Computed values

r2SCAN+rVV10 run on Al1 Ga1 Ni1 S4 [#74] finished: net spin moment = 0.00 μB/atom
r2SCAN run on ZrMo2O6 [P-31m] (remark: the magnetic order is undecided) finished: net spin moment = 0.00 μB/atom
r2SCAN+U run on Ba1 F6 Mg1 V1 [#149] (remark: the magnetic order is undecided) finished: net spin moment = 0.33 μB/atom
r2SCAN+U+rVV10 run on NiCl2 [Fd-3m] finished: net spin moment = 0.67 μB/atom